Relaxed structures from a DFT study of Sn on Ga's site at the As core of the perfect 60° dislocation in GaAs (F-43m)

They can include metastable forms and reference structures, such as a clean host or a free molecule. Learned potentials proposed many of the starting structures, and made any amorphous part.

The defect in the dipole's cell (As288Ga287Sn, charge +1), relaxed in r2SCAN:
576
Lattice="18.9511 -19.7375 -0.8986 22.6495 19.7375 0.508 0 0 16.0337" pbc="T T T"
As 24.825 -0.433 -0.228
As 23.017 -3.706 0.013
Ga 18.338 -2.88 -0.001
Ga 25.322 -2.868 0.015
Ga 23.179 -6.168 0.142
As 16.103 -3.754 0.086
As 20.621 -16.859 0.216
As 23.178 -13.548 0.24
As 25.604 -10.256 0.237
Ga 20.923 -9.448 0.225
As 20.874 -6.989 0.164
As 27.959 -6.915 0.208
Ga 16.268 -6.195 0.224
As 30.338 -3.433 0.19
Ga 16.118 -16.032 0.27
Ga 22.982 -16.008 0.253
As 16.273 -13.579 0.327
Ga 18.574 -12.736 0.268
Ga 25.529 -12.735 0.294
As 18.621 -10.282 0.268
Ga 27.957 -9.43 0.278
Ga 30.303 -5.987 0.274
Ga 14.068 -9.479 0.387
As 14.012 -7.057 0.391
Ga 11.647 -3.019 0.418
As 11.141 -0.64 0.388
As 11.786 -10.288 0.512
Ga 32.877 -2.737 0.495
Ga 9.476 -6.375 0.621
As 7.163 -7.052 0.725
As 9.474 -3.991 0.744
As 40.418 -0.437 0.665
As 33.5 -0.317 0.738
Ga 35.91 0.447 0.695
As 36.458 2.869 0.838
Ga 5.164 -2.876 0.877
Ga 32.138 3.971 1.008
Ga 34.444 7.044 0.961
As 5.693 -0.453 1.078
Ga 8.121 0.267 1.076
Ga 1.185 0.437 1.055
As 29.903 3.11 1.143
As 32.132 6.359 1.061
As 8.886 2.676 1.246
Ga 27.564 7.074 1.241
Ga 29.815 10.278 1.164
Ga 11.438 3.477 1.282
As 11.331 6.016 1.263
Ga 13.675 6.935 1.331
As 13.664 9.452 1.278
As 27.524 9.494 1.258
Ga 25.33 13.582 1.34
Ga 25.448 3.742 1.413
As 18.412 6.153 1.41
As 25.316 6.187 1.353
Ga 20.718 6.983 1.404
As 20.672 9.443 1.377
Ga 16.011 10.276 1.351
Ga 22.976 10.279 1.352
As 23.026 12.735 1.381
As 16.066 12.762 1.355
Ga 18.427 13.557 1.398
As 25.497 16.035 1.42
As 14.452 -0.545 1.548
As 16.263 2.835 1.467
As 23.213 2.86 1.505
Ga 18.566 3.688 1.494
As 18.619 16.021 1.459
Ga 20.992 16.861 1.467
Ga 16.683 0.385 1.67
Ga 23.622 0.422 1.733
As 21.365 -0.44 1.751
As 28.275 -0.357 1.774
As 19.521 -3.716 2.025
Ga 21.796 -2.88 1.987
As 26.606 -3.654 2.064
Ga 14.936 -2.934 2.073
Ga 28.95 -2.768 2.123
Ga 30.269 0.905 2.068
Ga 19.521 -16.018 2.232
As 22.09 -10.263 2.231
Ga 24.417 -9.441 2.234
As 17.421 -7.012 2.228
As 24.388 -6.97 2.164
Ga 19.698 -6.169 2.16
Ga 26.716 -6.133 2.189
As 17.191 -16.882 2.262
As 19.703 -13.561 2.265
Ga 15.179 -12.727 2.347
Ga 22.028 -12.725 2.251
As 29.121 -10.312 2.298
Ga 17.481 -9.457 2.277
As 31.478 -6.884 2.309
As 15.198 -10.293 2.376
Ga 12.871 -6.265 2.413
As 12.752 -3.852 2.4
Ga 10.64 -9.523 2.539
Ga 33.857 -6.12 2.455
As 34.015 -3.636 2.506
As 10.615 -7.124 2.598
Ga 36.451 -2.862 2.57
As 36.967 -0.431 2.687
Ga 39.346 0.421 2.68
Ga 6.073 -6.216 2.755
Ga 8.46 -3.114 2.793
Ga 32.571 0.732 2.787
As 6.156 -3.784 2.857
Ga 35.461 3.791 2.863
As 35.539 6.212 2.944
As 2.262 -0.418 3.049
As 33.171 3.087 2.981
As 9.044 -0.746 3.11
Ga 4.636 0.427 3.083
As 5.197 2.858 3.115
Ga 30.997 7.115 3.088
As 30.966 9.516 3.146
Ga 7.635 3.628 3.177
Ga 28.762 3.905 3.165
As 7.764 6.115 3.169
As 28.719 6.311 3.227
Ga 10.146 6.901 3.245
As 12.688 2.705 3.327
As 24.114 9.455 3.348
Ga 12.493 10.325 3.262
Ga 26.395 10.302 3.278
As 26.424 12.738 3.328
Ga 13.155 0.226 3.433
As 26.599 2.913 3.423
Ga 15.008 3.641 3.43
As 14.888 6.126 3.36
As 21.886 6.16 3.413
Ga 17.217 6.97 3.401
Ga 24.165 7.006 3.362
As 17.184 9.446 3.364
Ga 19.514 10.264 3.382
As 19.572 12.729 3.399
Ga 21.901 13.562 3.395
Ga 24.428 16.883 3.441
As 19.771 2.858 3.523
Ga 22.045 3.704 3.494
As 22.094 16.021 3.461
As 17.902 -0.445 3.721
Ga 20.162 0.412 3.714
Ga 27.044 0.498 3.725
As 24.824 -0.433 3.781
As 23.016 -3.706 4.022
Ga 18.338 -2.88 4.007
Ga 25.322 -2.868 4.024
As 16.102 -3.754 4.095
As 20.639 -16.86 4.22
Ga 23.014 -16.023 4.223
As 23.186 -13.557 4.246
As 25.607 -10.271 4.241
Ga 20.923 -9.448 4.234
As 20.873 -6.989 4.173
As 27.959 -6.918 4.216
Ga 16.268 -6.194 4.233
Ga 23.179 -6.167 4.152
As 30.338 -3.434 4.198
Ga 16.116 -16.033 4.28
As 16.272 -13.579 4.336
Ga 25.547 -12.76 4.267
Ga 18.574 -12.737 4.277
As 18.621 -10.282 4.276
Ga 27.953 -9.434 4.283
Ga 30.302 -5.988 4.282
Ga 14.068 -9.479 4.395
As 14.012 -7.057 4.399
Ga 11.647 -3.021 4.426
As 11.141 -0.644 4.394
As 11.786 -10.289 4.52
Ga 32.878 -2.737 4.503
Ga 9.476 -6.377 4.63
As 7.163 -7.053 4.734
As 40.421 -0.437 4.673
As 33.502 -0.316 4.747
Ga 35.911 0.446 4.703
As 9.475 -3.994 4.755
As 36.457 2.869 4.847
Ga 5.165 -2.864 4.886
Ga 32.138 3.971 5.017
Ga 34.444 7.044 4.97
As 5.704 -0.445 5.084
Ga 8.127 0.324 5.083
Ga 1.189 0.441 5.059
As 32.132 6.359 5.069
As 8.825 2.737 5.158
As 29.903 3.11 5.152
Ga 27.564 7.074 5.249
Ga 29.815 10.277 5.173
Ga 11.365 3.458 5.282
As 11.32 6.006 5.264
Ga 13.659 6.929 5.338
As 13.661 9.448 5.286
As 27.523 9.494 5.266
Ga 25.331 13.584 5.349
Ga 25.448 3.743 5.421
As 18.411 6.153 5.418
As 25.316 6.187 5.362
Ga 20.717 6.983 5.413
As 20.672 9.444 5.386
Ga 16.007 10.274 5.359
Ga 22.976 10.279 5.36
As 23.027 12.736 5.389
As 16.065 12.761 5.364
Ga 18.426 13.557 5.406
As 25.5 16.037 5.429
As 16.261 2.835 5.476
As 23.214 2.86 5.513
Ga 18.564 3.688 5.502
As 18.62 16.021 5.468
Ga 20.993 16.862 5.475
As 14.449 -0.544 5.557
Ga 16.68 0.386 5.678
Ga 23.621 0.421 5.741
As 21.365 -0.44 5.759
As 28.275 -0.358 5.782
As 19.521 -3.715 6.034
Ga 21.795 -2.88 5.995
As 26.605 -3.655 6.072
Ga 14.935 -2.932 6.081
Ga 28.95 -2.769 6.13
Ga 30.269 0.905 6.074
Ga 19.529 -16.02 6.231
Ga 22.033 -12.729 6.25
As 22.091 -10.266 6.238
Ga 24.42 -9.449 6.233
As 17.42 -7.012 6.237
As 24.389 -6.974 6.17
Ga 19.697 -6.169 6.168
Ga 26.715 -6.134 6.195
As 17.196 -16.882 6.268
As 19.706 -13.563 6.271
As 29.12 -10.315 6.304
Ga 17.481 -9.457 6.285
As 31.477 -6.885 6.317
Ga 15.178 -12.726 6.355
As 15.198 -10.293 6.384
Ga 12.872 -6.266 6.421
As 12.752 -3.853 6.409
Ga 10.64 -9.525 6.547
Ga 33.856 -6.12 6.463
As 34.015 -3.636 6.514
As 10.616 -7.127 6.606
Ga 36.451 -2.862 6.578
As 36.967 -0.431 6.696
Ga 39.347 0.422 6.686
Ga 6.073 -6.213 6.762
Ga 8.46 -3.103 6.798
Ga 32.57 0.731 6.794
As 6.157 -3.781 6.863
Ga 35.46 3.791 6.871
As 33.171 3.086 6.99
As 35.539 6.213 6.952
As 9.046 -0.734 7.103
As 2.265 -0.417 7.054
Ga 4.64 0.433 7.084
As 5.2 2.861 7.115
Ga 7.646 3.622 7.145
Ga 30.997 7.114 7.097
Ga 28.761 3.904 7.174
As 7.76 6.113 7.17
As 28.719 6.311 7.236
Ga 10.139 6.896 7.244
As 30.966 9.515 7.155
As 12.673 2.706 7.319
Ga 12.49 10.323 7.268
Ga 26.395 10.303 7.286
As 26.425 12.739 7.336
Ga 13.149 0.233 7.439
As 26.599 2.913 7.431
Ga 14.996 3.639 7.434
As 14.883 6.125 7.365
As 21.886 6.16 7.421
Ga 17.213 6.969 7.408
Ga 24.164 7.006 7.37
As 17.182 9.445 7.371
As 24.114 9.455 7.356
Ga 19.512 10.264 7.39
As 19.572 12.729 7.407
Ga 21.901 13.562 7.403
Ga 24.428 16.885 7.448
As 19.771 2.858 7.53
Ga 22.045 3.704 7.502
As 22.094 16.021 7.468
As 17.901 -0.446 7.729
Ga 20.161 0.411 7.722
Ga 27.045 0.498 7.733
As 24.825 -0.433 7.789
As 23.016 -3.706 8.029
Ga 18.338 -2.88 8.016
Ga 25.322 -2.868 8.031
As 16.102 -3.754 8.103
As 20.638 -16.861 8.226
Ga 23.013 -16.023 8.215
As 25.606 -10.271 8.247
Ga 20.923 -9.448 8.238
As 20.873 -6.989 8.18
As 27.959 -6.918 8.224
Ga 16.268 -6.194 8.241
Ga 23.179 -6.167 8.157
As 30.337 -3.434 8.206
Ga 16.116 -16.033 8.283
As 16.272 -13.579 8.344
As 23.186 -13.557 8.251
Ga 25.547 -12.759 8.261
Ga 18.574 -12.737 8.281
As 18.621 -10.282 8.284
Ga 27.953 -9.435 8.286
Ga 30.301 -5.989 8.289
Ga 14.068 -9.479 8.404
As 14.012 -7.057 8.408
Ga 11.646 -3.02 8.433
As 11.137 -0.644 8.4
As 11.786 -10.289 8.529
Ga 32.876 -2.738 8.511
Ga 9.476 -6.378 8.636
As 7.162 -7.053 8.741
As 40.422 -0.437 8.68
Ga 35.909 0.446 8.711
As 9.474 -3.995 8.756
As 33.499 -0.317 8.755
Ga 5.165 -2.865 8.891
As 36.457 2.869 8.855
Ga 32.138 3.97 9.025
Ga 34.444 7.043 8.978
As 5.703 -0.446 9.087
Ga 8.124 0.324 9.08
Ga 1.189 0.44 9.062
As 8.825 2.737 9.143
As 32.132 6.358 9.078
As 29.903 3.11 9.16
Ga 29.815 10.277 9.181
Ga 11.364 3.458 9.281
As 11.319 6.006 9.267
Ga 13.659 6.928 9.344
Ga 27.564 7.074 9.257
As 13.661 9.448 9.293
As 27.523 9.494 9.274
Ga 25.448 3.742 9.429
As 18.41 6.153 9.425
As 25.316 6.187 9.37
Ga 20.717 6.983 9.421
As 20.672 9.443 9.394
Ga 16.007 10.274 9.366
Ga 22.976 10.279 9.368
As 23.027 12.736 9.397
As 16.065 12.761 9.372
Ga 18.425 13.557 9.414
Ga 25.33 13.584 9.357
As 25.5 16.037 9.436
As 16.261 2.835 9.477
As 23.213 2.86 9.521
Ga 18.563 3.688 9.508
As 18.62 16.021 9.475
Ga 20.993 16.862 9.482
As 14.447 -0.544 9.563
Ga 16.678 0.385 9.686
Ga 23.621 0.421 9.75
As 21.365 -0.44 9.767
As 28.275 -0.357 9.791
As 19.521 -3.716 10.042
Ga 21.796 -2.88 10.003
As 26.605 -3.655 10.08
Ga 14.934 -2.931 10.089
Ga 28.95 -2.769 10.138
Ga 30.269 0.905 10.085
Ga 19.52 -16.018 10.23
Ga 22.028 -12.725 10.248
As 22.089 -10.263 10.244
Ga 24.416 -9.442 10.233
As 17.421 -7.012 10.245
As 24.388 -6.97 10.177
Ga 19.697 -6.169 10.176
Ga 26.716 -6.133 10.202
As 17.191 -16.882 10.274
As 19.703 -13.561 10.278
As 29.121 -10.313 10.31
Ga 17.481 -9.457 10.293
As 31.478 -6.884 10.325
Ga 15.179 -12.727 10.363
As 15.198 -10.293 10.393
Ga 12.871 -6.265 10.43
As 12.751 -3.851 10.417
Ga 33.857 -6.12 10.471
As 34.015 -3.636 10.522
Ga 10.64 -9.523 10.556
As 10.615 -7.124 10.614
Ga 36.45 -2.862 10.586
As 36.967 -0.432 10.703
Ga 39.346 0.421 10.692
Ga 6.073 -6.215 10.769
Ga 8.462 -3.113 10.801
Ga 32.571 0.732 10.804
As 6.158 -3.783 10.868
Ga 35.461 3.791 10.879
As 33.171 3.087 10.998
As 35.539 6.212 10.961
As 9.057 -0.745 11.094
As 2.261 -0.419 11.06
Ga 4.634 0.427 11.084
As 5.196 2.857 11.114
Ga 7.633 3.628 11.112
Ga 30.997 7.115 11.105
Ga 28.762 3.904 11.182
As 7.763 6.115 11.171
As 28.719 6.311 11.244
Ga 10.144 6.9 11.244
As 30.966 9.516 11.163
As 12.688 2.704 11.315
Ga 12.493 10.324 11.275
Ga 26.395 10.302 11.295
As 26.425 12.738 11.344
Ga 13.152 0.227 11.45
As 26.599 2.913 11.44
Ga 15.008 3.64 11.439
As 14.887 6.125 11.37
As 21.886 6.159 11.429
Ga 17.216 6.969 11.415
Ga 24.164 7.006 11.378
As 17.184 9.446 11.379
As 24.114 9.455 11.365
Ga 19.513 10.264 11.398
As 19.572 12.729 11.415
Ga 21.901 13.561 11.411
As 19.771 2.858 11.537
Ga 22.044 3.704 11.51
As 22.093 16.02 11.476
Ga 24.427 16.882 11.455
As 17.901 -0.446 11.737
Ga 20.162 0.411 11.73
Ga 27.044 0.498 11.742
As 24.824 -0.433 11.797
As 23.016 -3.706 12.038
Ga 18.338 -2.88 12.024
Ga 25.322 -2.868 12.04
As 16.102 -3.754 12.111
As 20.621 -16.86 12.23
Ga 22.981 -16.008 12.183
Ga 25.529 -12.736 12.235
Ga 20.923 -9.448 12.246
As 20.873 -6.989 12.189
As 27.959 -6.915 12.232
Ga 16.268 -6.194 12.249
Ga 23.179 -6.168 12.166
As 30.338 -3.433 12.214
Ga 16.118 -16.032 12.293
As 23.177 -13.548 12.258
Ga 18.574 -12.736 12.29
As 18.621 -10.282 12.292
As 25.604 -10.256 12.251
Ga 27.957 -9.431 12.292
Ga 30.303 -5.987 12.297
As 16.273 -13.579 12.353
Ga 14.068 -9.478 12.412
As 14.012 -7.056 12.416
Ga 11.646 -3.02 12.442
As 11.136 -0.644 12.409
As 11.786 -10.288 12.537
Ga 32.879 -2.736 12.52
Ga 9.475 -6.376 12.646
As 7.162 -7.052 12.75
As 40.418 -0.437 12.688
Ga 35.912 0.446 12.719
As 9.473 -3.992 12.767
As 33.503 -0.316 12.763
Ga 5.164 -2.876 12.898
As 36.459 2.869 12.864
Ga 32.138 3.971 13.034
Ga 34.444 7.044 12.987
As 5.694 -0.453 13.09
Ga 8.121 0.271 13.078
Ga 1.184 0.437 13.066
As 8.892 2.685 13.055
As 32.132 6.359 13.086
As 29.903 3.111 13.169
Ga 29.815 10.277 13.189
Ga 11.436 3.478 13.292
As 11.329 6.015 13.271
Ga 27.564 7.074 13.266
As 13.664 9.451 13.301
As 27.523 9.494 13.283
Ga 25.448 3.742 13.438
As 18.411 6.153 13.433
As 25.316 6.187 13.379
Ga 13.673 6.934 13.352
Ga 20.717 6.982 13.429
As 20.672 9.443 13.402
Ga 16.01 10.275 13.375
Ga 22.976 10.278 13.376
As 23.026 12.735 13.406
As 16.066 12.762 13.38
Ga 18.426 13.557 13.422
Ga 25.33 13.581 13.365
As 25.497 16.034 13.444
As 16.263 2.835 13.487
As 23.213 2.86 13.53
Ga 18.565 3.688 13.517
As 18.619 16.021 13.484
Ga 20.992 16.861 13.49
As 14.45 -0.545 13.571
Ga 16.681 0.385 13.694
As 21.365 -0.44 13.776
As 28.275 -0.358 13.799
Ga 23.621 0.421 13.758
Ga 21.796 -2.88 14.012
As 19.521 -3.716 14.05
As 26.605 -3.655 14.089
Ga 14.935 -2.933 14.098
Ga 28.95 -2.769 14.147
Ga 30.269 0.905 14.091
Ga 19.524 -16.016 14.248
As 24.388 -6.972 14.187
Ga 19.698 -6.169 14.185
Ga 26.716 -6.133 14.212
As 17.194 -16.881 14.285
As 19.704 -13.56 14.288
Ga 22.027 -12.724 14.267
As 22.089 -10.263 14.255
As 29.127 -10.298 14.321
Ga 17.481 -9.457 14.302
Ga 24.416 -9.445 14.251
As 17.421 -7.012 14.253
As 31.48 -6.879 14.334
Ga 15.179 -12.726 14.371
As 15.198 -10.293 14.401
Ga 12.871 -6.265 14.438
As 12.751 -3.851 14.426
Ga 33.859 -6.118 14.48
As 34.016 -3.634 14.531
Ga 10.64 -9.523 14.564
As 10.615 -7.124 14.623
Ga 36.452 -2.861 14.595
As 36.967 -0.43 14.713
Ga 39.347 0.422 14.703
Ga 6.074 -6.215 14.779
Ga 8.461 -3.109 14.814
Ga 32.57 0.731 14.811
As 6.158 -3.782 14.879
Ga 35.461 3.791 14.888
As 33.172 3.086 15.007
As 35.539 6.213 14.969
As 9.055 -0.737 15.117
As 2.242 -0.426 15.071
Ga 4.616 0.374 15.099
As 5.061 2.838 15.131
Ga 30.997 7.115 15.114
Sn 7.638 3.612 15.164
Ga 28.761 3.904 15.19
As 7.767 6.248 15.187
As 30.966 9.516 15.171
As 12.695 2.703 15.338
As 28.719 6.311 15.252
Ga 10.197 6.923 15.264
Ga 12.502 10.332 15.285
Ga 26.395 10.303 15.303
As 26.599 2.913 15.448
As 14.89 6.126 15.382
As 21.886 6.16 15.438
Ga 17.219 6.97 15.425
Ga 24.165 7.006 15.387
As 17.184 9.446 15.388
As 24.114 9.455 15.373
Ga 19.514 10.263 15.406
As 19.571 12.728 15.424
As 26.425 12.739 15.353
Ga 21.9 13.559 15.42
Ga 13.159 0.222 15.46
As 19.771 2.858 15.547
Ga 15.015 3.642 15.452
Ga 22.045 3.704 15.518
As 22.09 16.018 15.485
Ga 24.422 16.875 15.464
As 17.902 -0.446 15.746
Ga 20.162 0.411 15.739
Ga 27.045 0.498 15.75
